First-principles data

We ran r2SCAN on P substituted for Si at the Σ3 (112)[1-10] STGB in cubic fluorite-type CoSi2 (substituting for Si 2.4 Å from the boundary plane, one solute atom per 1.04 nm²) (remark: not checked against measurements) and found that its segregation energy relative to a substitutional site in bulk CoSi2 (negative = favorable segregation) is 0.06 eV.
When the hydrolysis of the Si-Si bond in Si(OH)3-SiH3 (a cluster model of silicon) in aqueous solution (4 further explicit waters, in pure water, associative path) is calculated with ωB97M-V/C-PCM//B3LYP-D4 (remark: this method missed its lab check), the overall free-energy barrier ΔG‡ (25 °C, largest climb from the reactants or any earlier minimum) is 98.0 kJ mol⁻¹ and the base-10 logarithm of the per-bond Eyring rate (s⁻¹) in neat water at 25 °C is -4.4.
We ran ωB97X-D3(BJ) on gaseous NbCl5(AsH3) (name: (arsine)pentachloroniobium) and found that its zero-point vibrational energy (ZPVE) is 0.880 eV.
When a supported Sn_4 cluster on bare TiN(100) (unreacted with the surface) is calculated with RPBE (remark: the same calculation in r2SCAN+rVV10 missed its lab check), the energy of the heaped or upright form less the flat-lying form is 0.21 eV.
We ran r²SCAN+rVV10 on an unsupported 6-cation-layer (101) slab cleaved from ferroelectric o-HfO2 (Pca21) (polar axis c, 1×2 cell, with 1 × (O²⁻ added on the positive face and O²⁻ taken off on the negative face) per 73 Å² cell) (remark: not checked against measurements) and found that its average bond distance in metal layer 1 counting from the positively polarised surface is 2.042 Å, its average bond distance in metal layer 2 counting from the positively polarised surface is 2.121 Å, its average bond distance in metal layer 3 counting from the positively polarised surface is 2.142 Å, its average bond distance in metal layer 4 counting from the positively polarised surface is 2.132 Å, its average bond distance in metal layer 5 counting from the positively polarised surface is 2.118 Å and its average bond distance in metal layer 6 counting from the positively polarised surface is 2.060 Å.
We ran RPBE on r²SCAN geometries on substitutional V on the Rh site at the maximum of the generalized stacking fault energy (GSFE) curve for 1/6[11-2] slip on the (111) plane in rhodium (space group Fm-3m) (remark: not checked against measurements) and found that its ΔE_seg (site adjacent to the fault plane, nearest position, negative = segregation favored) is 0.066 eV and its segregation energy at the lowest-energy site near the fault (negative = bound) is -0.115 eV.
When B(NMe2)3 adsorbed on hydroxylated α-Al2O3(0001), with 15.3 bridging OH per nm² (coverage 0.73 per nm², intact) is calculated with HSE06-D3//r²SCAN+rVV10 (remark: not checked against measurements), the adsorbate binding energy E_b (more negative = stronger binding) is -0.81 eV.
We ran HSE06 on chlorine substituting for oxygen in amorphous indium gallium zinc oxide (In:Ga:Zn = 1:1:2) (mean over sites) (remark: a learned potential made the glass; not checked against measurements; the sites that gave a value needn't be typical) and found that its ΔE_rxn of O vacancy filling (½Cl2 reference, charge 0 → +1, E_F = E_C, negative when favored) is -1.49 eV.
We ran rev-vdW-DF2//r²SCAN+rVV10 on tricarbonyl(trimethylenemethane)ruthenium adsorbed on a full inhibitor layer of 1,3-dimethylimidazol-2-ylidene (bound by IMe → C5H7N2* + ½ H2; 3.4 per nm²) on bare copper(111) (1.48 nm² cell) (remark: not checked against measurements) and found that its adsorption energy of the intact molecule, negative when bound is -0.37 eV.
When the H interstitial at the (011) twin boundary of C54-type TiSi2 (one solute atom per 1.13 nm², with a the shortest axis and c the longest) is calculated with r2SCAN (remark: not checked against measurements), the solute-induced change in the work of separation per solute atom in the Rice-Wang model, lowest-energy site on either fracture surface (negative = embrittling) is -0.64 eV, the W_sep(segregated) − W_sep(clean), solute at the lowest-energy site on either fracture surface is -0.09 J/m² and the solute segregation energy to the free surface of TiSi2, interstitial bulk reference, most favourable site on either fracture surface (negative favours segregation) is -1.09 eV.
When P21/c HfO2 with 6.25% of the cations replaced by Ce (clamped to the polar phase's (111) plane at -1% biaxial strain, in its own lowest orientation, one quasi-random Hf30Ce2O64 cell) is calculated with r²SCAN+rVV10 (remark: not checked against measurements; the monoclinic phase is strongly distorted), the film energy relative to the polar orthorhombic phase (Pca2_1) film is 34.6 meV per formula unit.
We ran r²SCAN+rVV10 on one silver atom on an unsupported, defect-free monolayer of InSe (remark: not checked against measurements) and found that its penetration barrier through the sheet from the landing site is 0.75 eV.
We ran PBEsol ΔSCF on r²SCAN geometries on the point defect V_{O} in rutile tin dioxide (charge 0, atom: Sn with 5 O at 2.07 to 2.08 Å, 2.0 Å from the defect) (remark: such values missed their lab check, which had only other elements) and found that its Sn 3d core-level binding energy shift from the defect-free crystal is -0.36 eV.
When CH2NH(ads) → CH2N(ads) + H(ads) on CoAl(110) with mixed Al/Co termination is calculated with harmonic transition-state theory on rev-vdW-DF2 (remark: this method missed its lab check on barriers), the base-10 logarithm of the forward reaction rate constant in s⁻¹ at 200 °C is 7.7, the base-10 logarithm of the forward reaction rate constant in s⁻¹ at 300 °C is 8.7, the base-10 logarithm of the forward reaction rate constant in s⁻¹ at 400 °C is 9.5, the log₁₀(k_−1/s⁻¹), reverse step, per site with θ = 1 for each reacting adsorbate, T = 300 °C is 2.2 and the base-10 logarithm of the reactive sticking coefficient at 300 °C is 0.0.
When Pca21-phase HfO2 with tin on 3.12% of its cation sites and charge-uncompensated vacancies on 1.56% of its O sites (stress-free, one quasi-random Hf31SnO63 cell, lowest unconstrained path found for polarization reversal in 32 formula units) is calculated with PBEsol (remark: not checked against measurements; the path passes a structure below both polar states; the saddle is unconfirmed; a path that begins at a vacancy wasn't tried), the energy barrier for polarization reversal is 57.3 meV per formula unit.
When SiH2Cl2 + AlCl3 → SiHCl3 + AlHCl2 (gas-phase ligand exchange) is calculated with PBE0-D3(BJ)//ωB97X-D3(BJ) (remark: not checked against measurements), the enthalpy barrier at 298 K with respect to the free reactants on the singlet potential energy surface is 51.7 kJ mol⁻¹.
When wurtzite GaN doped with 41.7% Sc on the cation sites ((0001) film at 0% biaxial strain, one quasi-random Ga28Sc20N48 cell, single domain) is calculated with PBEsol (remark: not checked against measurements), the elastic constant C11 is 262 GPa, the elastic constant C12 is 138 GPa, the elastic constant C13 is 124 GPa, the elastic constant C33 is 191 GPa and the elastic constant C44 is 71 GPa.
We ran HSE06 on r²SCAN+rVV10 geometries on polar orthorhombic (Pca21) Hf0.5Zr0.5O2 with Ga on 6.25% of the cation sites and compensating vacancies on 1.56% of the O sites (clamped to the polar phase's (001) plane at -3% biaxial strain, in its own lowest orientation, one quasi-random Hf15Zr15Ga2O63 cell) (remark: not checked against measurements) and found that its HOMO energy relative to the polar Pca2_1 film, anion-aligned is -0.16 eV and its anion-aligned conduction band edge, with the polar Pca21 film's conduction band edge as zero is -0.33 eV.
We ran r2SCAN on an O atom (bonded to 2 In and 2 Zn; 3.00 Å from the defect) at an O vacancy (charge +2; the missing O was bonded to 3 In and 2 Zn; nearest metals Zn at 2.2 Å, In at 2.4 Å, In at 2.4 Å, Zn at 2.4 Å and In at 2.6 Å) in amorphous InZnO_x (In/Zn = 1/2) (remark: not checked against measurements; a learned potential made the glass; without the cell's charged background, about 0.2 eV higher per unit of positive charge; with the core hole its sign may differ) and found that its O 1s BE shift (initial state only) vs. mean O BE of the defect-free film is -0.11 eV and its defect-induced initial-state shift in the O 1s binding energy of the same atom is 0.10 eV.
When the gas-phase ion-pair formation e⁻ + GeCl3(O2CH) → GeCl2(O2CH)⁺ + Cl⁻ + e⁻ is calculated with r²SCAN-D4//ωB97X-D3(BJ) (remark: not checked against measurements), the reaction threshold energy from thermochemistry at 0 K is 7.82 eV.
We ran r²SCAN ΔSCF on an O atom (neighbours Ga at 1.86 Å (which has 4 O), Ga at 1.87 Å (5 O), Ga at 1.90 Å (4 O); 2.49 Å from the defect) at an O vacancy holding one H (charge +1; as H on metal; the missing O was bonded to 3 Ga; nearest metals Ga at 1.8 Å, Ga at 2.2 Å, Ga at 2.3 Å, Ga at 2.8 Å and Ga at 3.4 Å) in amorphous In-Ga oxide (In:Ga = 1:5) (remark: not checked against measurements; a learned potential made the glass; without the cell's charged background, about 0.2 eV higher per unit of positive charge) and found that its XPS chemical shift ΔE_b of the O 1s level relative to its mean in the defect-free film is 0.38 eV.
We ran rev-vdW-DF2 on Mo(OH)* on Si-terminated t-MoSi2(112) (remark: this method missed its lab check) and found that its ΔE_f (vs. Mo(s), H2O(g), H2(g)) is -0.81 eV.
When polar Pca2₁ ZrO2 containing Mg on 3.12% of cation sites together with compensating O-site vacancies on 1.56% of O sites ((001) film at 0% biaxial strain, one quasi-random Zr31MgO63 cell) is calculated with PBEsol (remark: not checked against measurements), the calculated bandgap energy (counting any defect levels) is 3.59 eV.
We ran ωB97X-D3(BJ) on the reactant complex of the gas-phase abstraction Ir(EtCp)(cod) + OH → Ir(cyclo[CH2CH2CHCHCH2CHCHCH])(EtCp) + H2O (doublet; cod: 1,5-cyclooctadiene) and found that its entropy relative to the separated reactants at 298 K and 1 bar is -135.0 J/(mol K), its internuclear distance R(Ir–O) of the additional bond between the two reactant fragments is 2.13 Å, its MBO of the extra Ir–O bond between the two reactants is 0.69, its sum of Hirshfeld charges on the atoms of the first reactant is 0.30 e and its net unpaired spin population on the atoms from the first reactant is 0.83.